First-principles data

## Fe2Co3Ge in P-3m1
MACE-MPA-0 (machine-learned potential) results
remark: without LO-TO splitting
top zone-centre optical mode: 255 cm^-1

## Ni1 Si2 Ti1 in P4/nmm
DFT-LDA results
N(E) within ~0.2 eV of E_F: 0.721 states/eV per atom

## Ag2ZnSnS4 in I-42m
HSE results
formation energy from the elements: -0.49 eV atom⁻¹

## Mo1 Pd10 Ta1 in C2/m
PET-OMat-S (machine-learned potential) results
shear modulus (VRH average): 73.39 GPa
E_Hill: 193.3 GPa
ν_H: 0.317
polycrystalline longitudinal elastic wave velocity v_l: 4.764 km s⁻¹
v_t (polycrystal): 2.466 km s⁻¹
θ_D from elastic constants: 330.5 K

## Au1 Mg2 Zn3 in R3̄m
GGA-PBEsol results
ρ(300 K): 9.5 micro-ohm cm

## ordered Pb₂Ge₁.₅Si₁.₅ in Imm2
HSE results
theoretical electronic band gap: 0.00 eV

## Sc3Zn in I4/mmm
r²SCAN results
mean atomic volume: 21.3 Å³ per atom

## hexagonal chromium disilicide, -0.5% (0001) biaxial strain
r²SCAN results
cell parameter a: 4.343 Å
length of lattice vector c: 6.330 Å
ρ_calc: 5.211 g/cm3
average nearest-neighbor distance: 2.453 Å
minimum first-shell distance around Cr: 2.455 Å
longest Cr bond length in the first coordination shell: 2.512 Å
experiment: unstrained CrSi2 (C40, P6222): density 4910 kg/m³; unstrained CrSi2 (hexagonal, P6222): a = 4.428, c = 6.363 Å

## TiCoGe in P-6m2
SCAN+rVV10 results
net magnetization: 0.25 μB per atom

## Ni2 Sn1 Zr2 in Cmmm, +1.5% (010) biaxial strain, out-of-plane dimension fixed
HSE results
lowest Γ-point phonon frequency excluding acoustic modes (imaginary reported as negative): 85.09 cm^-1

## Ag2 Sc1 Si2 in I4/mmm
vdW-DF-C09 results
formation energy from the elements: -0.28 eV atom⁻¹

## Al1 Br6 La1 in Fm3̄m
r²SCAN results
lowest Γ-point phonon frequency excluding acoustic modes (imaginary reported as negative): -33.37 cm^-1

## As4 O1 S3 in P1, -1.5% (001) biaxial strain
N12-SX results
theoretical electronic band gap: 1.28 eV

## Mg2 Pb2 S3 Se1 in Pmm2
r²SCAN results
mean atomic volume: 29.5 Å³ per atom

## Mo1 Ru3 in P6₃/mmc
r²SCAN results
ρ(300 K): 22.6 micro-ohm cm

## ordered GaP₀.₅Sb₀.₅ in Cm
r²SCAN results
lowest Γ-point phonon frequency excluding acoustic modes (imaginary reported as negative): 51.60 cm^-1